{"compound": "interface between Au and InGaP2(110)", "method": "r2SCAN with HSE06 band edges", "remark": "this method failed a lab check: a barrier's change between two contacts on one III–V crystal; this method failed a lab check: a barrier's change between two nitrides or other such compounds on Si or Ge", "n-type SBH [eV]": 1.08, "p-type SBH [eV]": 0.65}
{"compound": "interface between Ti3AlC2 and SiGe(100)", "method": "r2SCAN with HSE06 band edges", "remark": "this method failed its lab check", "n-type SBH [eV]": 0.60, "p-type SBH [eV]": 0.44}
{"compound": "interface between YZn12 and 6H-SiC(0001)", "method": "r2SCAN with HSE06 band edges", "remark": "this method failed its lab check", "n-type SBH [eV]": 1.17, "p-type SBH [eV]": 1.74}
{"compound": "interface between ScIr and Ge(110)", "method": "r2SCAN with HSE06 band edges", "remark": "this method failed its lab check", "n-type SBH [eV]": 0.44, "p-type SBH [eV]": 0.22}
{"compound": "a-Si0.8Be0.2O1.8/GaN stack", "method": "r2SCAN with hybrid band edges", "remark": "a learned potential made the glass; this method failed a lab check: barrier for electrons", "conduction-band offset ΔEc (insulator minus the semiconductor) [eV]": 4.283}
{"compound": "LiTl(110)/Se(10-10)", "method": "r2SCAN+rVV10 with HSE06 band edges", "remark": "this method failed a lab check: a barrier's change between two metals on one substrate", "n-type SBH [eV]": 0.90, "p-type SBH [eV]": 0.68}
{"compound": "PdGa on Ge(001)", "method": "r2SCAN with HSE06 band edges", "remark": "this method failed its lab check", "n-type SBH [eV]": 0.64, "p-type SBH [eV]": 0.02}
{"compound": "LaMg2(100)/InP(110)", "method": "r2SCAN+rVV10 with HSE06 band edges", "remark": "this method failed a lab check: a barrier's change between two metals on one substrate", "n-type SBH [eV]": 0.15, "p-type SBH [eV]": 1.23}
{"compound": "TiN(111) ∥ GaN(10-10) interface", "method": "HSE06", "remark": "an idealized interface; the same calculation in r2SCAN failed its lab check on Si and Ge", "electron barrier height [eV]": 0.93, "Schottky barrier height for holes [eV]": 2.27}
{"compound": "Pd(111)/Zr-terminated CaZrO3(010) (orthorhombic perovskite type) interface", "method": "r2SCAN+rVV10 with HSE06 band edges", "n-type SBH [eV]": 2.97}
{"compound": "Pm-3m NdHg(100) on I-42m Cu2ZnSiTe4(001)", "method": "r2SCAN+rVV10 with HSE06 band edges", "remark": "this method failed a lab check: a barrier's change between two metals on one substrate; 4f levels left out", "n-type SBH [eV]": 0.71, "p-type SBH [eV]": 0.17}
{"compound": "TaO2(100)/AgAlTe2(101)", "method": "r2SCAN+rVV10 with HSE06 band edges", "remark": "this method failed a lab check: a barrier's change between two metals on one substrate", "n-type SBH [eV]": 1.07, "p-type SBH [eV]": 0.89}